Simulation summary

Compound & System & Theory & Bond length from Ru to the ligand's amide N [Å] & Shortest bond length from Ru to water [Å] & Longest bond length from Ru to water [Å] \\
\hline
aqueous [Ru(C$_{4}$H$_{4}$NO$_{2}$)(H$_{2}$O)$_{5}$]²⁺ ion & octahedral, doublet, ligand bound by 1 amide N; ligand, in any protonation state: succinimidate & B3LYP-D4/C-PCM with no outer waters & 2.071 & 2.029 & 2.135 \\